DFT results

HSE06 on r2SCAN geometries run on amorphous In-Zn oxide (In:Zn = 1:5), Zn atom (bonded to 4 O; to 3 O without the defect; 3.71 Å from the defect) at interstitial H (charge -1; as H on metal; nearest metals Zn at 1.7 Å, Zn at 1.7 Å, Zn at 1.7 Å, Zn at 3.3 Å and Zn at 3.4 Å) (remark: such values missed their lab check; a learned potential made the glass; usually not the lowest form at this charge) finished: QCC C_Q for Zn-67 = 26.4 MHz